## ordered Ba<sub>0.25</sub>Sr<sub>0.25</sub>Ca<sub>0.5</sub>I<sub>2</sub> in Immm
HSE06 results
remark: doubtful: it includes the strain energy of another functional's geometry
energy of mixing from SrCaI4 and BaCaI4 in the Cmmm structure: 1.521 meV/atom